Simulation summary

r2SCAN+rVV10 with HSE06 band edges gives ML HfS2 in contact with Ti(0001) (remark: the sheet didn't stay whole; this method failed a lab check: a barrier's change between two contacts, against spectra) an n-type Schottky barrier height of 0.604 eV and a p-type Schottky barrier height of 1.449 eV.
r2SCAN+rVV10 with HSE06 band edges predicts that the Cu3Au(111)–ZrO2-ended BaZrO3(001) interface has an n-type Schottky barrier height of 1.59 eV.